We ran MACE-MPA-0 (machine-learned potential) on SrCr2C2 (space group I4/mmm) and found that its volume per atom is 14.5 Å3/atom.